DFT results

Within r²SCAN, ScYB$_4$ [Pmma] (2:2 superlattice) is found to have an average bond length from Y to its 12 closest atoms of 2.651 Å.